formula, symmetry, system, functional, remark, result
beta-Ga₂O₃, -, "W_Ga, charge 0, spin 3/2, on the Ga site with 6 O at a mean 2.00 Å, about Cs symmetry, nucleus: Ga with 4 O at 1.83 to 1.87 Å, 3.33 Å from the atom with the most spin", DD-PBE0 on HSE06 geometries, -, e²qQ/h for ⁶⁹Ga 18.8 MHz; Voronoi atomic spin population ρ 0.006 electrons
α-GaN, -, "Sr_Ga, charge +1, spin 1, about Cs symmetry, nucleus: Ga with 4 N at 1.93 to 1.95 Å, 4.64 Å from the atom with the most spin, mean of 2 alike", DD-PBE0 on HSE06 geometries, -, e²qQ/h for ⁶⁹Ga -5.81 MHz; Voronoi atomic spin population ρ 0.004 electrons
2H-AlN, -, "V_N-Ga_Al associate, charge -2, spin 1/2, about Cs symmetry, nucleus: Ga with 3 N at 2.03 to 2.06 Å, part of the defect, 2.75 Å from the atom with the most spin", PBEsol on HSE06 geometries, -, e²qQ/h for ⁶⁹Ga -27.8 MHz; Voronoi atomic spin population ρ 0.053 electrons
monoclinic InGaZnO₄ (indium gallium zinc oxide), "P2/m, #10", "Co_Ga, Ga and Zn ordered in rows, charge -1, spin 3/2, about Cs symmetry, nucleus: Ga with 5 O at 1.85 to 2.20 Å, 3.31 Å from the atom with the most spin, mean of 2 alike", HSE, "the sign means little, as η is near 1", e²qQ/h for ⁶⁹Ga -16.1 MHz; asymmetry of the EFG tensor 0.99